Al(CH3)F2 adsorbed on the Mo(321) surface / detailed balance with unit sticking on r2SCAN+rVV10//rev-vdW-DF2 (remark: the same calculation in rev-vdW-DF2 missed its lab check on binding energies) / log10 k_des(200 °C) in s⁻¹ -12.2 / log10 k_des(300 °C) in s⁻¹ -7.1 / log10 k_des(400 °C) in s⁻¹ -3.5